| crystal | space group | system | functional | remark | formation enthalpy [eV atom⁻¹] |
|---|---|---|---|---|---|
| Si6C5Ge | P3m1 | - | r²SCAN+rVV10 | - | -0.10 |
| TiWN2 | P-6m2 | - | PET-OMAD-S (machine-learned potential) | - | -1.12 |
| CdHfO3 | Pm-3m | - | PBEsol | - | -2.27 |
| HfZrSi2O8 | I-4m2 | - | LAK | doubtful: it includes the strain energy of another functional's geometry | -3.52 |
| BiAsTe2 | P3m1 | - | PET-OMAD-S (machine-learned potential) | doubtful: it includes the strain energy of another functional's geometry | -0.09 |
| Cu2ZnSiSe4 | P-3m1 | - | LDA | doubtful: it includes the strain energy of another functional's geometry | -0.01 |
| Li2HfMoO6 | R3 | - | PBE | doubtful: it includes the strain energy of another functional's geometry | -2.44 |
| BaZn2CTe | P3m1 | - | PET-MAD-S 1.6 (machine-learned potential) | - | -0.16 |
| Fe2CoPt | Cmcm | - | LDA | doubtful: it includes the strain energy of another functional's geometry | -0.01 |
| Zn4S2SeTe | P3m1 | ordered, space group P3m1, 10% unlike pairs | PET-MAD-S 1.6+D3(BJ) (machine-learned potential) | - | -0.83 |
| Pb5SSe2Te2 | R3m | - | PBE | doubtful: it includes the strain energy of another functional's geometry | -0.48 |
| YSc2BN4 | I4/mmm | - | PBEsol | - | -1.07 |
| CuZn2O3 | P3m1 | - | r²SCAN | - | -1.27 |
| Rb2SnI6 | Fm-3m | - | r²SCAN | - | -1.17 |
| ScGa2AlN4 | P-42m | - | PBE | - | -0.89 |
| NbBiBr | P3m1 | - | rev-vdW-DF2 | - | -0.31 |